β-gallium(III) oxide, F_O-V_Ga, charge -1, spin 1/2, on the Ga site with 4 O at a mean 1.84 Å and the O site with 3 Ga at a mean 1.91 Å, about Cs symmetry, nucleus: Ga with 4 O at 1.82 to 1.86 Å, 4.28 Å from the atom with the most spin; DD-PBE0 on HSE06 geometries; ⁶⁹Ga quadrupole coupling constant: 15.9 MHz; net unpaired spin inside the atomic Voronoi polyhedron: 0.000 electrons
Mg2Ni3P [No. 166]; r2SCAN + Boltzmann transport (remark: this method missed its lab check); a-axis phonon-limited resistivity at 373 K: 33.3 μΩ·cm; phonon-limited electrical resistivity along c at 373 K: 12.2 μΩ·cm; direction-averaged phonon-limited resistivity at 373 K: 21.1 μΩ·cm
a-SiO2 (4.1 OH/nm²), reaction O-H* + Ru(acac)3 → O-Ru(acac)2* + Hacac (Ru(acac)3 = tris(acetylacetonato)ruthenium) at a full inhibitor layer of acetic acid (bound by AcOH + OH* → C2H3O2* + H2O; 3.4 per nm²), less one molecule per cell,, simulation cell cross-section 1.45 nm²; HSE06-D3(BJ)//r2SCAN+rVV10 (remark: not checked against measurements; one patch of a glass that a learned potential made; the slab has a lower form); reaction energy before product desorption, relative to the separated reactants: -0.37 eV; reaction energy including product desorption, relative to the separated reactants: 0.04 eV
amorphous MoO3 with an OH density of 4.1 nm⁻², as a model of native Mo oxide, HfI4 adsorbed, simulation cell cross-section 1.46 nm²; optB88-vdW//r2SCAN+rVV10 (remark: not checked against measurements; includes a rearrangement of the surface; one patch of a glass that a learned potential made); adsorption energy for molecular (undissociated) adsorption, negative if favourable: -1.52 eV
a 6-atom Ru cluster on monolayer WS2, lowest form found, unreacted with the surface; GGA-PBEsol (remark: the same calculation in r2SCAN+rVV10 missed its lab check; its magnetic state differs between methods); cluster binding energy per atom vs. separated adatoms on the surface (positive = bound): 1.58 eV; energy cost of splitting off one atom as an isolated adatom: 2.16 eV; energy per atom above the bulk-metal reference: 2.73 eV; Eb/n relative to isolated gas-phase atoms (positive = bound): 5.04 eV; energy cost of dividing into two surface-bound clusters with 3 and 3 atoms: 2.74 eV
silicon, point defect Co_Si, defect charge of +1; r²SCAN; onsite force constant Φii of the cobalt atom along any direction: 13.2 eV/Å²
gas-phase dissociative electron attachment e⁻ + SnMe2I2 → SnMeI2⁻ + CH3; ωB97M-V//ωB97X-D3(BJ) (remark: not checked against measurements); thermochemical threshold at 0 K: -0.44 eV
near-interface O vacancy with incorporated NH in model 2 of the a-SiO2/a-InGaZnO4 stack, distance from interface 2 into the amorphous InGaZnO4: 0.5 Å; HISS (remark: one site in one model; not checked against measurements); Eb (positive if bound) relative to an isolated NH radical at fixed charge 0: 5.90 eV
the gas-phase dissociative ionization e⁻ + GeMeEt → GeEt + CH3⁺ + 2 e⁻; PBE0-D3(BJ)//ωB97X-D3(BJ) (remark: not checked against measurements); thermochemical threshold at 0 K: 12.66 eV
single interstitial Li atom in a-WO3, charge +1, Fermi level at the gap centre, ⟨lowest-energy site⟩ averaged over the simulation cells; r2SCAN+rVV10 on r2SCAN geometries (remark: not checked against measurements; a learned potential made the glass; the glass settled further in some cells); solution energy with respect to elemental bulk Li: -4.61 eV; solution energy relative to a free lithium atom: -6.23 eV
[FeCl(OH)(H2O)4] in aqueous solution, octahedral geometry, quintet state; ωB97M-V/SMD//B3LYP-D4 with no outer waters; HOMO level: -8.173 eV; LUMO energy level (E_LUMO, potentially a diffuse state): 0.509 eV; Gibbs energy of solvation in a continuum solvent: -159.5 kJ/mol; total dipole μ_tot: 5.94 D
low-density non-crystalline InGaZnO4 (mass density 5.24 g/cm³), Zn atom (bonded to 4 O; 2.71 Å from the defect) at an O vacancy holding one H (charge +1; as H on metal; the missing O was bonded to 1 In, 1 Ga and 1 Zn; nearest metals Zn at 1.9 Å, In at 2.2 Å, Zn at 2.7 Å, Ga at 2.9 Å and In at 3.2 Å); r²SCAN (remark: such values missed their lab check; a learned potential made the glass); C_Q(⁶⁷Zn): 21.1 MHz; electric field gradient asymmetry parameter: 0.45
wurtzite GaN doped with 33.3% Y on the cation sites, (0001)-oriented film at -2% biaxial strain, single Ga32Y16N48 special quasirandom structure; r2SCAN+rVV10; crystallographic density: 5.758 g/cc; effective polar phonon wavenumber perpendicular to c: 490 cm-1; effective polar optical phonon frequency parallel to the c axis: 434 cm-1
bare Cu(111), N atom (in N2; bonded to N) of reacted N2O (split into N2 (on Cu) and O (on Cu)), coverage 1.14 per nm²; r2SCAN ΔSCF on r2SCAN+rVV10 geometries (remark: not checked against measurements; other products may be lower); N 1s binding energy shift relative to N bonded to N in gas-phase N2O, after adding the work function of the adsorbate-free surface: -3.86 eV; ΔBE_initial(N 1s) vs N bonded to N in gas-phase N2O (adsorbate-free surface WF added): 0.94 eV; final-state relaxation contribution to the N 1s chemical shift referenced to N bonded to N in the free N2O molecule with the pre-adsorption surface work function added: -4.80 eV
In(NMe2)3 adsorbed on bare wurtzite ZnO(10-10), molecular adsorption, coverage 0.54 nm⁻²; r2SCAN+rVV10; energy cost of deforming the surface to its adsorbed geometry: 1.75 eV; distortion energy of the adsorbate, E_dist,ads: 1.88 eV; adsorbate-surface interaction energy relative to the deformed fragments: -8.13 eV; nonlocal correlation contribution to the adsorption energy (dispersion): -0.91 eV
pseudomorphic Ti on TiN(111), with a full layer of O in the places of the next N; GGA-PBEsol (remark: the same calculation in r2SCAN+rVV10 missed its lab check on wetting; an idealized termination); energy per atom to add ML 1, referenced to strain-free bulk metal (negative if wetting): 0.45 eV; energy per atom to add ML 2, referenced to strain-free bulk metal: -0.39 eV; energy per atom to add ML 3, referenced to strain-free bulk metal: 0.05 eV; energy per unit area to cover the bare substrate with one monolayer taken from the bulk metal: 0.93 J m⁻²; energy released per atom on forming the first monolayer from free gas-phase atoms (positive if exothermic): 5.38 eV
amorphous oxide of Ga and Zn in the atomic ratio 1:5, H atom (neighbours Zn at 1.62 Å (which has 3 O), Zn at 1.73 Å (3 O); nearest O at 2.53 and 2.77 Å) at interstitial H (charge -1; as H on metal; nearest metals Zn at 1.6 Å, Zn at 1.7 Å, Zn at 3.2 Å, Zn at 3.2 Å and Zn at 3.2 Å); LAK on r2SCAN geometries (remark: such values missed their lab check, which had only other elements; a learned potential made the glass; usually not the lowest form at this charge); ²H NMR quadrupolar coupling parameter C_Q: 0.053 MHz; electric field gradient asymmetry parameter: 0.80
monoclinic zirconium dioxide, point defect Ge_Zr, lowest-energy configuration for each charge state; r²SCAN (remark: not checked against measurements); relaxation volume ΔV_rel of the -2 charge state, Fermi energy at the valence band edge: 11.7 Å3; relaxation volume (charge state -2, electron reservoir at the CBM): 11.4 Å3; linear strain dependence of the formation energy under in-plane biaxial tension on (001), defect charge -2, Fermi level pinned at the valence band edge: -162 meV/%; formation energy strain slope, uniaxial tension ∥ [100], q = -2, EF − E_VBM = 0: -142 meV/%
hydrolytic cleavage of the germanium–silicon bond of the SiGe model compound Ge(SiH3)2F-SiH3 by H2O in an aqueous medium, in neat water with 3 additional explicit waters, associative route; ωB97M-V/C-PCM//B3LYP-D4 (remark: this method missed its lab check; no saddle was found, so a constrained structure stands in for it); relative Gibbs energy of TS1 (Ge-O formation, 25 °C, separated reactants taken as zero): 37.3 kJ/mol
gaseous SbMe3; PBE0-D3(BJ); molecular dipole: 0.66 D; highest occupied molecular orbital (HOMO) energy: -6.41 eV; calculated energy difference between the LUMO and the HOMO: 6.23 eV; zero-point energy (ZPE): 284.7 kJ/mol; S°(298 K): 355 J/(mol K); harmonic vibrational frequency of the most intense IR band: 827 cm-1
the reaction CO2* → CO* + O* on Mo(110) precovered with 10.7 O per nm², 1.12 nm² cell; RPBE//rev-vdW-DF2 (remark: the layer has a lower arrangement that the search missed); Ea,rev (from separately adsorbed products): 2.15 eV; transition-state energy relative to that on the clean surface, both referenced to the gas phase: 1.08 eV
MoSi2 [I4/mmm], Zn on Mo's site; GGA-PBEsol (remark: not checked against measurements); formation energy relative to the most stable Zn site in the extreme Mo-rich limit, where a native defect has zero formation energy: 6.59 eV; formation energy relative to the most stable Zn site in the extreme Si-rich limit, where a native defect has zero formation energy: 0.00 eV; ΔEf relative to the most stable Zn site (midpoint chemical potentials): 2.27 eV
AlH(CH3)Cl on the γ-TiAl(110) surface terminated by Al; rev-vdW-DF2 (remark: this method missed its lab check); surface binding energy of the adsorbate, Eb (negative if bound): -1.78 eV; ΔE_form (ref. Al(s), CH4(g), HCl(g), H2(g)): -1.81 eV
aqueous GeCl3-OGeH3 + H2O2 reaction (Ge–O cleaved, etchant O–O bond preserved, GeO2 cluster model), plus 3 explicit H2O, etchant conc. 1 M, proceeding associatively; r2SCAN-D4/SMD//B3LYP-D4 (remark: this method missed its lab check); Gibbs free energy barrier at 25 °C (largest rise from the reactants or any preceding minimum): 45.9 kJ/mol; log10 k (Eyring, per bond, k in s⁻¹, 25 °C, 1 M etchant): 4.8
the aqueous reaction H3PO4 + SiH2(OH)(SiH3) → H2O + P(O)(OH)2(OSiH2SiH3), undissociated molecules at 1 mol/L in pure water, no explicit solvent; ωB97M-V/C-PCM//B3LYP-D4 (remark: checked against only a few measurements); free energy of reaction ΔGr (T = 25 °C): 4.2 kJ/mol
amorphous multicomponent oxide with In, Ga and Zn cations in a mole ratio of 4:1:1, In atom (bonded to 6 O; 3.62 Å from the defect) at an O vacancy holding two H (charge 0; as two H on metals; the missing O was bonded to 2 In, 1 Ga and 1 Zn; nearest metals Ga at 2.0 Å, In at 2.4 Å, Zn at 2.4 Å, In at 2.5 Å and In at 3.2 Å); HSE06 on r2SCAN geometries (remark: such values missed their lab check, which had only other elements; a learned potential made the glass); ¹¹⁵In quadrupolar coupling constant C_Q: 66 MHz
coincidence interface of Mo(001) with TiN(001), near-coincidence 8:9 cell, rotated through 45°, TiN layer under -0.7% and -0.7% in-plane strain; r²SCAN (remark: not checked against measurements; an idealized interface; a lower structure may exist); cleavage energy within the Mo, with the interfacial Mo layer remaining attached: 4.89 J m⁻²
a free-standing (100) film of 8 cation layers cut from tetragonal (P42/nmc) Hf0.5Zr0.5O2, indexed on a 3.6 × 3.6 × 5.2 Å cell, Hf and Zr in alternate planes, with 1 H2O taken up on each face per 37 Å² cell; LDA on r2SCAN+rVV10 geometries (remark: not checked against measurements); energy of the parent bulk crystal relative to the bulk monoclinic (P21/c) phase: 84.5 meV per cation
the gas-phase reaction SiMe2(NMe2)2 + HF → SiMe2F(NMe2) + HNMe2; CCSD(T)//PBE0-D3(BJ) (remark: not checked against measurements; the barrier from the reactants' complex may be much higher); one-step activation enthalpy at 298 K relative to the separated reactants: 14.9 kJ/mol
one H substituting for O in amorphous In-Ga-Zn oxide (In:Ga:Zn = 2:1:3), charge 0, H coordinated by Zn at 1.65 Å and Ga at 1.77 Å, nearest-neighbour O of H at 2.52 Å; r²SCAN (remark: a learned potential made the glass); Bader charge of the hydrogen atom: -0.46 e
NaCl-type MgO with 4 Be substituted for Mg per 16 formula units, one quasi-random cell, (001) film at +1% biaxial strain, space group P1, pseudocubic axes a ≤ b, single domain at 0 K and fixed strain; GGA-PBEsol (remark: the same calculation in r2SCAN+rVV10 missed its lab check; r2SCAN+rVV10 misses the rise in permittivity seen in real (Be,Mg)O films); min. principal dielectric constant (static): 9.25; principal static dielectric constant ε2 (ε1 ≤ ε2 ≤ ε3): 9.99; ε_static (largest eigenvalue): 12.0
Al(CH3CH(CH2)CH3)Cp adsorbed on Al/Ni-terminated NiAl(110); RPBE//rev-vdW-DF2 (remark: the same calculation in rev-vdW-DF2 missed its lab check); formation energy with Al(s), CH4(g) and H2(g) as reference states: 9.55 eV